Calculated properties

Q: What does r²SCAN give for tetragonal ordered Zr₀.₅Ti₀.₅GeSe [No. 99]?
A: The calculated density is 6.716 g/cm3, the mean NN distance is 2.703 Å, the unit-cell edge length a is 3.664 Å, the lattice parameter c is 8.147 Å and the ⟨dNN⟩ (Ge site, 8-fold coordination) is 2.700 Å.

Q: What does GGA-PBEsol give for tetragonal In₅IrFe₄ [No. 123]?
A: The calculated density is 10.52 g/cm3, the mean NN distance is 2.719 Å, the unit-cell edge length a is 3.103 Å, the lattice parameter c is 16.23 Å and the average distance from the In site to its first coordination shell is 2.889 Å.

Q: What does HSE give for BaAgPSe4 [I-4]?
A: The calculated density is 4.160 g/cm3, the mean NN distance is 2.418 Å, the unit-cell edge length a is 7.453 Å, the lattice parameter c is 8.509 Å and the average distance from the Se site to its first coordination shell is 2.208 Å.

Task: estimate the GGA-PBEsol result for cubic AuPd₄Tb [No. 216].
Answer: calculated density 12.81 g/cm3, mean NN distance 2.761 Å, unit-cell edge length a 7.400 Å and ⟨dNN⟩ (Pd site, 6-fold coordination) 2.616 Å